Computed values

the gas-phase reaction WCl4(OiPr)2 → WCl4(OiPr) + OiPr; r²SCAN-D4//PBE0-D3(BJ) (remark: not checked against measurements); bond-breaking enthalpy at 298 K 302.9 kJ/mol
(Mg, O)-codoped Al0.67Sc0.33N in the layered hexagonal structure (buckling fixed at zero, 4.17% cation and 4.17% anion substitution, respectively), zero stress, one Al30Sc16Mg2N46O2 special quasirandom structure (SQS); r²SCAN+rVV10 (remark: not checked against measurements); energy difference from the wurtzite phase, E − E_wurtzite 63.9 meV per formula unit
4H-SiC (P63mc) with Sn on 2.78% of the Si sites (1.3×10²¹ cm⁻³), periodic array of neutral dopants, site beside 4 C (hexagonal), at the undoped r2SCAN lattice, site symmetry 3m, no spin-orbit coupling; TASK on r²SCAN geometries (remark: not checked against measurements); calculated undoped host band gap 2.955 eV
gaseous Co(SiH3)(CO)3⁺, doublet, cation of: tricarbonyl(silyl)cobalt; ωB97X-D3(BJ); zero-point vibrational energy (ZPVE) 1.373 eV
bare Mo(110), surface Mo atom (bonded to H and 10 Mo, and to N of the adsorbate; 0.1 Å above the adsorbate-free surface's top heavy atom) beside the adsorbed product of the step N2H4 → NHNH2* + H* (N2H4 dissociates at a bond to H), coverage 0.89 per nm²; r²SCAN+rVV10 (remark: the product may have lower forms); bond distance R(Mo–H) 1.93 Å; d_min(Mo–Mo) 2.69 Å; d_max(Mo–Mo) 3.16 Å; Mo–N(ads) bond length 2.21 Å
*SiF3N(CH3)2 → *N(CH3)2 + *SiF3 on the Si-terminated (112) facet of tetragonal-phase MoSi2; RPBE//rev-vdW-DF2 (remark: not checked against measurements); ΔE_rxn (species adsorbed separately) -0.98 eV
β-gallium oxide, Pd_{Ga}, lowest-energy configuration for each charge state; DFT-HSE06 (remark: not checked against measurements); E_f(strained) − E_f(unstrained) for q = +1 at EF = E_VBM, hydrostatic ΔV/V0 = -1.5% 21 meV; E_f(strained) − E_f(unstrained) for q = +1 at EF = E_VBM, hydrostatic ΔV/V0 = +1.5% -21 meV; ΔE_form (-2% biaxial strain, (001) plane, q = +1, EF at VBM) 28 meV; ΔE_form (+2% biaxial strain, (001) plane, q = +1, EF at VBM) 57 meV; change in defect formation energy at -1% strain under uniaxial stress along [100], charge state +1, Fermi level at the VBM -7 meV; change in defect formation energy at +1% strain under uniaxial stress along [100], charge state +1, Fermi level at the VBM 9 meV
O2 adsorbed on Ru(0001) precovered with 0.6 cymene per nm², 1.59 nm² cell, cymene: p-cymene; rev-vdW-DF2 (remark: an adsorbed state may be short-lived); shortest O–Ru bond length between adsorbate and surface 1.96 Å; intramolecular O–O bond length of the adsorbed species 1.43 Å
gas-phase reaction MoOF4 + cyclo[CH2SiH2CH2SiH2] → MoO(CH2SiH2CH2SiH2F)F3, second reactant: a molecular model of a carbosilane ring of two Si; surface modeled: a low-k organosilicate; PW6B95-D3(BJ)//ωB97X-D3(BJ) (ωB97X-V for some structures) (remark: not checked against measurements); ΔH‡ (298 K, singlet path, vs. separated reactants) 81.3 kJ/mol
clean (001) surface of silicon with 2×1 periodicity, reaction AsH3(g) → AsH2* + H* (dissociative adsorption; AsH2 goes to the Si atom and H to the Sb atom) at the two atoms of one dimer (bare Si and bare Sb), in-plane supercell area 2.36 nm²; r²SCAN+rVV10; bond distance of the new As-Si bond in the product state 2.38 Å; bond distance of the new H-Sb bond in the product state 1.70 Å
gaseous ZrO(OH), name: hydroxooxozirconium; binary-encounter-Bethe (BEB) theory on Hartree-Fock orbitals with an ωB97M-V threshold (remark: not checked against measurements; Hartree-Fock's electronic state may differ from DFT's); electron-impact TICS at 8 eV 0.379 Å²; electron-impact TICS at 10 eV 0.917 Å²; electron-impact TICS at 12 eV 1.33 Å²; electron-impact TICS at 15 eV 2.23 Å²; electron-impact TICS at 20 eV 3.83 Å²; electron-impact TICS at 30 eV 5.84 Å²
gas-phase reaction Ir(hfac)(cod) → Ir(cod) + hfac, cod: 1,5-cyclooctadiene, hfac: hexafluoroacetylacetonato; ωB97M-V//PBE0-D3(BJ) (remark: not checked against measurements); bond-breaking enthalpy at 298 K 521.8 kJ/mol; ΔrG (298 K, 1 bar) 452 kJ/mol; ΔrG (500 K, 1 bar) 402 kJ/mol; ΔrG (700 K, 1 bar) 352 kJ/mol
amorphous HfO2 with 6.7 OH per nm², inhibitor layer of trimethoxy(propyl)silane (bound by Si(nPr)(OMe)3 + H* → SiC5H13O2* + CH4O), 1.19 nm² cell; HSE06-D3(BJ)//r²SCAN+rVV10 (remark: r2SCAN+rVV10 missed its lab check on layers' densities and losses; one patch of a glass that a learned potential made); saturation coverage θ_sat (filled until no sites remain or further molecules gain over 0.6 eV less than the first) 2.5 molecules per nm²
rutile GeO2 [P42/mnm], Y on Ge's site, charge -1, no free-carrier scattering, 1e20 defects/cm³; HSE06 (partly with r²SCAN force constants) + T-matrix and Boltzmann transport (remark: the same calculation in r2SCAN missed its lab check on dopants that give free carriers; the defect's scattering is probably a little low); 300 K lattice thermal conductivity k⊥c 32.4 W m-1 K-1; κph(300 K) along c 53.0 W m-1 K-1
gas-phase proton-transfer reaction AlH(CH3)2 + H2O2 → Al(CH3)2(OOH) + H2; transition-state theory with Eckart tunneling on PBE0-D3(BJ)//ωB97X-D3(BJ) (remark: the same calculation in ωB97M-V missed its lab check on rates; overstated, as the saddle lies below the reactants); log₁₀ of the second-order rate constant (cm³ molecule⁻¹ s⁻¹) in the infinite-pressure limit at 100 °C -10.6; log₁₀ of the second-order rate constant (cm³ molecule⁻¹ s⁻¹) in the infinite-pressure limit at 200 °C -11.3; log₁₀ of the second-order rate constant (cm³ molecule⁻¹ s⁻¹) in the infinite-pressure limit at 300 °C -11.7; log₁₀ of the second-order rate constant (cm³ molecule⁻¹ s⁻¹) in the infinite-pressure limit at 400 °C -12.0
trisilylamine adsorbed on bare NiSi(010), in the setting Pnma, whose b is the shortest axis, coverage 0.89 per nm², reacted: split into Si3NH7 (on Ni and Si), H (on Si) and H (on Ni), 2 Si-H bonds opened; rev-vdW-DF2 (remark: not checked against measurements; the thin slab distorts; the surface is metastable, as it has a lower form; other products may be lower); adsorption energy of the reacted state relative to the gas-phase molecule (negative if exothermic) -2.49 eV
hydrolytic Si–O scission aided by H2SO4(aq) in the Si(CH3)3-OSiH3 cluster representing a low-k SiCOH dielectric, 3 additional explicit water molecules, 1 M preassociated etchant, associative pathway; ωB97M-V/C-PCM//B3LYP-D4 (remark: this method missed its lab check; the change with temperature is unreliable); base-10 logarithm of the per-bond Eyring rate in s⁻¹ at 80 °C and a pre-associated etchant concentration of 1 mol L⁻¹ -1.3; base-10 logarithm of the per-bond Eyring rate in s⁻¹ at 160 °C and a pre-associated etchant concentration of 1 mol L⁻¹ -0.3
single Pt atom on freestanding pristine monolayer TaS2 in the 1H phase, at the lowest-energy site; rev-vdW-DF2; atom–sheet distance, measured from the sheet's mid-plane 1.56 Å; Pt Bader charge -0.28 e; local magnetic moment on the Pt atom from Hirshfeld partitioning 0.00 μB; N↑ − N↓ 0 μB; shortest Pt–S interatomic distance 2.27 Å; shortest Pt–Ta interatomic distance 2.47 Å
bare Rh(111), surface Rh atom (bonded to 9 Rh, and to S of the adsorbate; level with the adsorbate-free surface's top heavy atom) beside reacted SF6 (split into F3S (on Rh) and 3 × F (on Rh)), coverage 1.01 per nm²; r²SCAN+rVV10 (remark: other products may be lower); d_min(Rh–Rh) 2.67 Å; d_max(Rh–Rh) 2.71 Å; Rh–S(ads) bond length 2.55 Å
Ag2InMg [No. 225]; DFT-HSE06 (remark: not checked against measurements; the lattice has imaginary phonons at 295 K in one or more functionals); AFS (sum of spin-up and spin-down) 25.1 Å⁻²; vF (Fermi-surface average) 15.8 ×10⁵ m/s; density of states at the Fermi level 0.186 states/(eV atom)
amorphous InGaZnO4 with a low mass density of 5.24 g cm⁻³, Zn atom (bonded to 4 O; 3.36 Å from the defect) at an O vacancy holding one H (charge -1; as H on metal; the missing O was bonded to 1 In, 1 Ga and 1 Zn; nearest metals Zn at 1.5 Å, Ga at 1.9 Å, In at 2.2 Å, Zn at 2.7 Å and In at 3.1 Å); DFT-r2SCAN (remark: such values missed their lab check; a learned potential made the glass; metals trap two of the electrons, and in HSE06 such forms are almost never as stable as charge +1; the sign means little, as η is near 1); ⁶⁷Zn quadrupole coupling C_Q (eQV_zz/h) 17.2 MHz; EFG tensor asymmetry 0.98
polar orthorhombic (Pca21) ZrO2 with Y on 6.25% of the cation sites and compensating vacancies on 1.56% of the O sites, (111) film at +1% biaxial strain, one quasi-random Zr30Y2O63 cell, uniform polarization reversal with oxygen crossing the cation planes, through Pbcm; HSE06 on r²SCAN+rVV10 geometries (remark: not checked against measurements); energy barrier for polarization reversal 170.2 meV per formula unit
organosilicate glass (SiCOH) with CH2 as a quarter of its bridges (modelled as Si32C16O48H32), reaction Si-O + H2 → Si-H + H-O of one molecule with one Si-O bond, at one 1.63 Å bond picked for a low transition state, with the attacked Si bonded to 3 O and 1 C, and the leaving O to 2 Si at an angle of 127° to the bond; r²SCAN on r²SCAN+rVV10 geometries (remark: the same calculation in r2SCAN+rVV10 missed its lab check on reaction energies; the glass is a bond-switching model); reaction energy ΔE referenced to the isolated molecule and the bare glass, negative if favorable 1.77 eV
GaP (001) (2x4 mixed-dimer reconstruction, otherwise clean), reaction CH3* + H* → CH4(g) (recombinative desorption) at the two atoms of one dimer (Ga-CH3 and P-H), in-plane supercell area 2.36 nm²; r²SCAN+rVV10 (remark: the surface rearranged as it relaxed); q_Bader of the reacting Ga atom at the TS 0.57 e; q_Bader of the reacting P atom at the TS -0.77 e; q_Bader of the reacting H atom at the TS 0.11 e; q_Bader of the reacting C atom at the TS -0.39 e
clean Ir(111), surface Ir atom (bonded to 9 Ir, and to C and Al of the adsorbate; 0.2 Å above the adsorbate-free surface's top heavy atom) beside intact adsorbed AlMeCl2, θ = 0.98 nm⁻²; r²SCAN on r²SCAN+rVV10 geometries; ground-state q_Bader(Ir) -0.21 e; Bader charge on core-ionised Ir, counting the hole's positive charge -0.34 e
SiClF2* on the Si-terminated RhSi(011) surface (MnP structure type, axes b < a < c); r²SCAN+rVV10//rev-vdW-DF2 (remark: the same calculation in rev-vdW-DF2 missed its lab check; some starts fell apart, so it may be short-lived); formation energy (gas-phase reference states: HF, SiH4, HCl, H2) -4.81 eV
reaction Ti(CH3CH(CH3)O)3(NH)* → Ti(CH3CH(CH3)O)3N* + H* on N/Ti-terminated TiN(100); rev-vdW-DF2; N–H distance in the transition state, breaking bond 1.42 Å; TS imaginary mode frequency with a frozen slab (absolute value) 1451 cm-1; q_ads(TS), net Bader charge -1.00 e; ΔE_ZPE‡ for the forward reaction -0.10 eV
asymmetric 41.0° grain boundary (1 -11 7)/(3 -3 1) (Σ57) in fluorite CoSi2; DFT-r2SCAN (remark: not checked against measurements); grain boundary energy per unit area 1.22 J/m^2
freestanding ZrO2 membrane with (011) faces and 7 cation layers, derived from the polar oIII polymorph (Pca2_1), polar along c, both faces bare; r²SCAN on r²SCAN+rVV10 geometries (remark: not checked against measurements); energy of the uncleaved crystal above the bulk monoclinic phase (space group P21/c) 50.0 meV per cation
amorphous In-Ga-Zn-O (In:Ga:Zn = 5:1:3), O atom (bonded to 2 In and 2 Zn; 3.20 Å from the defect) at interstitial H (charge -1; as a hydroxyl; nearest metals Zn at 2.6 Å, In at 2.6 Å, Zn at 3.0 Å, In at 3.0 Å and In at 3.2 Å); DFT-r2SCAN (remark: such values missed their lab check; a learned potential made the glass; it may ionize in a larger cell; metals trap two of the electrons, and in HSE06 such forms are almost never as stable as charge +1; includes a lasting rearrangement of the glass); ¹⁷O quadrupole coupling constant (C_Q) 1.84 MHz; EFG tensor asymmetry 0.33
4H-silicon carbide, Y_{C}, 4H polytype, C k site, charge state +2, 1 unpaired electron, Y relaxed off-site, free-carrier scattering neglected, defect concentration 1×10²⁰ cm⁻³; r²SCAN + T-matrix and Boltzmann transport (remark: this method missed its lab check on dopants that give free carriers; the defect's scattering is probably a little low; leaves out scattering by the defect's spin or reorientation); average defect scattering rate of 2 THz phonons from the force-constant difference alone 0.58 ns⁻¹; average defect scattering rate of 3 THz phonons from the force-constant difference alone 3.6 ns⁻¹; average defect scattering rate of 4 THz phonons from the force-constant difference alone 18 ns⁻¹; average defect scattering rate of 6 THz phonons from the force-constant difference alone 200 ns⁻¹; average defect scattering rate of 8 THz phonons from the force-constant difference alone 220 ns⁻¹; average defect scattering rate of 12 THz phonons from the force-constant difference alone 240 ns⁻¹
a-SiO2 (4.1 OH/nm²), reaction O-H* + HfCpCl3 → O-Hf(C5H5)Cl2* + HCl (HfCpCl3 = trichloro(cyclopentadienyl)hafnium) at a full inhibitor layer of (dimethylamino)trimethylsilane (bound by SiMe3(NMe2) + H* → SiC3H9* + C2H7N; 2.8 per nm²), cell footprint 1.45 nm², gas pressure set to 10 Pa; transition-state theory on r²SCAN+rVV10 (remark: not checked against measurements; one patch of a glass that a learned potential made; the slab has a lower form; with estimated vibrations); log10 A (s⁻¹), reaction from the adsorbed state, 250 °C 11.4; log10 of the rate constant from the adsorbed state in s⁻¹ at 250 °C -8.1